DFT results

In7Te10 [R32], +2.4% biaxial strain in the (11-20) plane | DFT (PBE) | calculated E_gap 0.96 eV
TlIn3SbBi3 [Amm2], -1.5% biaxial strain in the (001) plane | DFT-LDA | calculated E_gap 0.00 eV
Pb2BiTaO6 [Pmm2], at 6 GPa | HSE06@PBE | calculated E_gap 1.91 eV
LiBeAs [P4/nmm, tetragonal], under uniaxial strain of +1% in the [100] direction | GW (G₀W₀@PBE) | calculated E_gap 1.55 eV
zinc blende gallium(III) phosphide [F-43m, cubic] | PBE0@PBE | calculated E_gap 2.92 eV [measured: band gap = 2.25 eV (zincblende, 300 K)]
ordered Sn0.125Ge0.125Si0.75 [R3m, rhombohedral] | HSE06 hybrid DFT | calculated E_gap 0.84 eV
TiSiC2 [P3m1, trigonal], (0001) biaxial strain, ε = +1% | PBE0 | calculated E_gap 2.36 eV
Cu2MnSn [Ama2], +0.5% uniaxial strain along [100] | DFT (PBEsol) (remark: not the ground state) | calculated E_gap 0.00 eV